Simulation summary

Calculations on kesterite CuAgZnSnS4 with r2SCAN yield a shear modulus (Hill average) of 23.86 GPa, a Young's modulus (Hill average) of 64.27 GPa, an energy of mixing from Cu2ZnSnS4 and Ag2ZnSnS4 in the I-42m structure of 5.882 meV/atom, a Poisson's ratio (Hill average) of 0.347, a longitudinal speed of sound in a polycrystal of 4.645 km/s and a transverse speed of sound in a polycrystal of 2.250 km/s.